DFT results

PBEsol on r2SCAN+rVV10 geometries predicts that PbTiO3 perovskite ((111) film at +2% biaxial strain, space group Cm, pseudocubic axes a ≤ b ≤ c) (remark: not checked against measurements) has an average Born effective charge of Pb along the a axis of 3.72 e, a site-averaged b-axis Born effective charge of lead of 3.72 e, a site-averaged BEC of Pb along c of 3.43 e, an average Born effective charge of Ti along the a axis of 5.96 e, a site-averaged b-axis Born effective charge of titanium of 5.96 e and a site-averaged BEC of Ti along c of 5.50 e.